DFT results

BiCaS2Br [#12] by HSE06+D3(BJ) → theoretical minimum direct energy gap 2.995 eV